Al on Hf's site next to interstitial H in HfZrO4 (space group Pc) (polar orthorhombic phase, Hf and Zr in alternate (001) planes, charge -2, C1 symmetry) was studied in r2SCAN meta-GGA, where its d(H–Zr) at the defect (96-atom host supercell, 1 k-point) equals 1.970 angstrom and its net spin magnetic moment equals 0 μB.